DFT results

Compound & Symmetry & System & Theory & RMS displacement of Sb along one axis at 298 K (r2SCAN) [Å] \\
\hline
RuSb$_2$Te & P2$_1$/c, monoclinic & element: Sb & r2SCAN, harmonic & 0.073 \\
double perovskite ScBa$_2$SbO$_6$ & - & element: Sb & r2SCAN, harmonic & 0.048 \\